Calculated properties

With r2SCAN meta-GGA, we obtain for trigonal Sc6Rh30Ge19 (P-3) a magnetic moment per atom of 0.00 Bohr magnetons per atom.